Computed values

Compound	Space group	Theory	Debye temperature from elastic wave velocities [K]
CsFeH6MgRb	P3m1	HSE06	272.0
HgMg2S3SnTe	Imm2	PET-OMat-S (machine-learned potential)	161.1
InZnZr2	I4/mmm	PBEsol	296.8
CoMoTa2	P4/mmm	PBEsol	319.3